Ca2Ir2Ge (#15); r²SCAN; interband contribution to ε_2 at 0.5 eV 26; interband contribution to ε_2 at 0.75 eV 25; interband contribution to ε_2 at 1 eV 27; interband contribution to ε_2 at 1.25 eV 21; interband contribution to ε_2 at 1.5 eV 17; interband contribution to ε_2 at 2 eV 13
TiNiZn (#63); r²SCAN; interband contribution to ε_2 at 3 eV 13; interband contribution to ε_2 at 5 eV 6.6
AgGa8Al2 (#123); r²SCAN; interband contribution to ε_2 at 3 eV 7.1; interband contribution to ε_2 at 5 eV 1.4
YIr2Al2 (#129); r²SCAN; interband contribution to ε_2 at 0.5 eV 49; interband contribution to ε_2 at 0.75 eV 38; interband contribution to ε_2 at 1 eV 21; interband contribution to ε_2 at 1.25 eV 16; interband contribution to ε_2 at 1.5 eV 22; interband contribution to ε_2 at 2 eV 23